First-principles data

At the r2SCAN+U level, triclinic NaMo2O4 (sodium molybdenum oxide) (P-1) shows a density of 4.89 g/cm³ and an energy above competing phases of 91 meV/atom.
According to r2SCAN+rVV10, rhombohedral VMnNi2Sb2 (vanadium manganese nickel antimonide) (R3m) has a density of 7.72 g/cm³, an energy above competing phases of 10 meV/atom, a cohesive energy of 4.29 eV/atom and a states at Fermi level of 0.62 per eV per atom.